DFT results

1. Fe3O2(BO3) in P2/m: r2SCAN meta-GGA magnetization M 0.5 μB/atom
2. LiBeBN2 in P-421m: DFT (PBE) average volume per atom 9 Å3/atom